Calculated properties

Ge2N2O [Cmc21], (010) surface, 5.8 Å film | HSE06@PBE | E_vac − E_CBM 4.6 eV
h-magnesium monoxide [P6₃/mmc, No. 194], (101̄0) facet, 9.1 Å film | DFT (PBEsol) | E_vac − E_CBM 2.2 eV; vs experiment: MgO (Fm-3m): electron affinity 1 eV
Pb₂SSe [P3m1, No. 156], (112̄0) facet, 6.3 Å film | DFT (PBEsol) | E_vac − E_CBM 4.2 eV
MgGeN2 [P3m1], (11-20) surface, 9.6 Å film | MS2 | E_vac − E_CBM 3.9 eV
BSbO₄ [I4₁/amd, No. 141], (110) facet, 4.4 Å film | HSE06@PBE | E_vac − E_CBM 6.2 eV
In₂CS [R3m, No. 160], (112̄0) facet, 9.6 Å film | WC | E_vac − E_CBM 4.5 eV
tetragonal zircon BiVO4 [I41/amd], (110) surface, 5.2 Å film | DFT (PBE) | E_vac − E_CBM 4.6 eV
Ge₂Sb₂Te₅ (GST225) [Cm, No. 8], (010) facet, 12.2 Å film | DFT (PBEsol) | E_vac − E_CBM 4.0 eV